Calculated properties

We ran HSE on an Ag(C) center in C (Fd-3m) (charge +1, spin 1, about C3v symmetry, nucleus: C with 4 C at 1.52 to 1.55 Å, 2.27 Å from the atom with the most spin, mean of 6 alike) and found that its A_iso(¹³C) is 16.7 MHz, its b(¹³C) (where A∥ = a + 2b) is 2.39 MHz, its atomic spin population (Voronoi partitioning) is 0.036 electrons, its spin-up minus spin-down s occupation in the atom's PAW sphere is 0.005 electrons and its site-projected net spin of p character (PAW sphere) is 0.022 electrons.

We ran HSE on a vanadium-on-silicon substitution next to hydrogen in an interstitial position in 4H-SiC (P6_3mc) (4H polytype, charge 0, spin 1, on the quasi-cubic site of Si, about Cs symmetry, nucleus: C with 3 Si at 1.84 to 1.85 Å and 1 V at 2.00 Å, 2.0 Å from the atom with the most spin) and found that its A_iso(¹³C) is -10.9 MHz, its b(¹³C) (where A∥ = a + 2b) is 1.37 MHz, its atomic spin population (Voronoi partitioning) is -0.002 electrons, its spin-up minus spin-down s occupation in the atom's PAW sphere is -0.003 electrons and its site-projected net spin of p character (PAW sphere) is -0.014 electrons.